* tetragonal CuSc<sub>2</sub>ZrO (space group P4/mmm): DFT (PBEsol) ρ<sub>0λ</sub> within the basal plane 19.15 10⁻¹⁶ Ω m², out-of-plane (c-axis) ρλ product 10.51 10⁻¹⁶ Ω m², isotropic Poisson ratio (VRH) 0.249, longitudinal wave velocity of the polycrystalline aggregate 6.495 km s⁻¹, polycrystalline transverse sound velocity 3.753 km s⁻¹, Θ<sub>D</sub> (elastic) 493.6 K
* ScAg2Sb (space group P4/mmm): r2SCAN meta-GGA ρ<sub>0λ</sub> within the basal plane 18.22 10⁻¹⁶ Ω m², out-of-plane (c-axis) ρλ product 41.27 10⁻¹⁶ Ω m²
* tetragonal Sr<sub>2</sub>PdAg (space group P4/mmm): r2SCAN meta-GGA ρ<sub>0λ</sub> within the basal plane 15.84 10⁻¹⁶ Ω m², out-of-plane (c-axis) ρλ product 18.66 10⁻¹⁶ Ω m²
* tetragonal PtSiP<sub>2</sub> (space group P-4m2), with the lattice vectors of NiSiP<sub>2</sub>: r2SCAN meta-GGA ρ<sub>0λ</sub> within the basal plane 16.43 10⁻¹⁶ Ω m², out-of-plane (c-axis) ρλ product 24.34 10⁻¹⁶ Ω m²
* tetragonal Nb<sub>2</sub>TiMo<sub>2</sub> (space group I4/mmm): DFT (PBEsol) ρ<sub>0λ</sub> within the basal plane 5.274 10⁻¹⁶ Ω m², out-of-plane (c-axis) ρλ product 8.731 10⁻¹⁶ Ω m², isotropic Poisson ratio (VRH) 0.358, longitudinal wave velocity of the polycrystalline aggregate 5.661 km s⁻¹, polycrystalline transverse sound velocity 2.663 km s⁻¹, Θ<sub>D</sub> (elastic) 352.2 K
* tetragonal Lu<sub>2</sub>Ga (space group I4/mmm), with the lattice vectors of Y<sub>2</sub>Ga: DFT (PBEsol) ρ<sub>0λ</sub> within the basal plane 14.80 10⁻¹⁶ Ω m², out-of-plane (c-axis) ρλ product 32.25 10⁻¹⁶ Ω m²
* TiIr2In (space group P4/mmm): r2SCAN meta-GGA ρ<sub>0λ</sub> within the basal plane 58.34 10⁻¹⁶ Ω m², out-of-plane (c-axis) ρλ product 6.040 10⁻¹⁶ Ω m²
* tetragonal LaIrSn<sub>3</sub> (space group I4mm): DFT (PBEsol) ρ<sub>0λ</sub> within the basal plane 29.61 10⁻¹⁶ Ω m², out-of-plane (c-axis) ρλ product 21.24 10⁻¹⁶ Ω m², isotropic Poisson ratio (VRH) 0.367, longitudinal wave velocity of the polycrystalline aggregate 3.662 km s⁻¹, polycrystalline transverse sound velocity 1.677 km s⁻¹, Θ<sub>D</sub> (elastic) 193.3 K
* RuRh (space group P-6m2): r2SCAN meta-GGA ρ<sub>0λ</sub> within the basal plane 4.697 10⁻¹⁶ Ω m², out-of-plane (c-axis) ρλ product 5.179 10⁻¹⁶ Ω m²
* tetragonal LuZr<sub>4</sub> (space group I4/m): DFT (PBEsol) ρ<sub>0λ</sub> within the basal plane 8.544 10⁻¹⁶ Ω m², out-of-plane (c-axis) ρλ product 8.158 10⁻¹⁶ Ω m², isotropic Poisson ratio (VRH) 0.328, longitudinal wave velocity of the polycrystalline aggregate 4.035 km s⁻¹, polycrystalline transverse sound velocity 2.042 km s⁻¹, Θ<sub>D</sub> (elastic) 239.7 K
* hexagonal IrRh (space group P-6m2): AM05 ρ<sub>0λ</sub> within the basal plane 4.770 10⁻¹⁶ Ω m², out-of-plane (c-axis) ρλ product 3.071 10⁻¹⁶ Ω m²
* α-Ti: MS1 ρ<sub>0λ</sub> within the basal plane 13.28 10⁻¹⁶ Ω m², out-of-plane (c-axis) ρλ product 9.863 10⁻¹⁶ Ω m²
* Y2Ga (space group I4/mcm): DFT (PBEsol) ρ<sub>0λ</sub> within the basal plane 16.18 10⁻¹⁶ Ω m², out-of-plane (c-axis) ρλ product 12.18 10⁻¹⁶ Ω m², isotropic Poisson ratio (VRH) 0.371
* tetragonal BaSrZn<sub>2</sub> (space group P4/mmm): r2SCAN meta-GGA ρ<sub>0λ</sub> within the basal plane 14.70 10⁻¹⁶ Ω m², out-of-plane (c-axis) ρλ product 19.93 10⁻¹⁶ Ω m²
* rhombohedral AuCu (space group R-3m): r2SCAN meta-GGA ρ<sub>0λ</sub> within the basal plane 7.872 10⁻¹⁶ Ω m², out-of-plane (c-axis) ρλ product 8.422 10⁻¹⁶ Ω m²
* tetragonal VCuAl<sub>2</sub> (space group P4/mmm), with the lattice vectors of VPtAl<sub>2</sub>: DFT (PBEsol) ρ<sub>0λ</sub> within the basal plane 18.47 10⁻¹⁶ Ω m², out-of-plane (c-axis) ρλ product 13.73 10⁻¹⁶ Ω m²